Simulation summary

At the RPBE//rev-vdW-DF2 level, the surface reaction CHCCHCHCCH* + O* ⟶ CHCCHCHCC* + OH* on the Mo(111) slab (remark: not checked against measurements) shows a ΔE$_{rxn}$ (species adsorbed separately) of 0.11 eV.
According to RPBE//rev-vdW-DF2, the reaction CH3OH* → CH3O* + H* on Ru(0001) (remark: not checked against measurements) has a ΔE$_{rxn}$ (species adsorbed separately) of -0.46 eV.